First-principles data

When La on Hf's site in monoclinic HfO2 (P21/c) (charge +1, spin 1, about C1 symmetry, nucleus: Hf with 7 O at 2.02 to 2.29 Å, 3.92 Å from the atom with the most spin) is calculated with HSE (remark: a lower, rearranged state exists; the isotropic part lacks core polarization), the hafnium-177 hyperfine interaction tensor eigenvalue closest to zero is 0.82 MHz, the ¹⁷⁷Hf A-tensor eigenvalue of intermediate magnitude is 0.91 MHz and the ¹⁷⁷Hf HFC principal value Aii (greatest in magnitude) is 6.06 MHz.